Simulation summary

| crystal | space group | method | result |
|---|---|---|---|
| Pd4Au7 | P-1, No. 2 | r2SCAN | resistivity times mean free path along worst axis 14.3 ×10⁻¹⁶ Ω m² |
| RhGa2Al6 | P-62m, No. 189 | r2SCAN | resistivity times mean free path along worst axis 20.8 ×10⁻¹⁶ Ω m² |
| Y3PdCu3 | Imm2, No. 44 | r2SCAN | resistivity times mean free path along worst axis 18.4 ×10⁻¹⁶ Ω m² |
| NaZn5 | P6/mmm, No. 191 | r2SCAN | resistivity times mean free path along worst axis 14.4 ×10⁻¹⁶ Ω m² |
| UCoGa | P-62m | r2SCAN | resistivity times mean free path along worst axis 31.6 ×10⁻¹⁶ Ω m²; spin polarisation of current -68 % |
| CaIr3P2 | C2/m, No. 12 | r2SCAN | resistivity times mean free path along worst axis 73.8 ×10⁻¹⁶ Ω m² |
| SrCu3Sn2 | C2/m | r2SCAN | resistivity times mean free path along worst axis 43.9 ×10⁻¹⁶ Ω m² |
| MgRuIr2Ga4 | R-3m, No. 166 | r2SCAN | resistivity times mean free path along worst axis 41.9 ×10⁻¹⁶ Ω m² |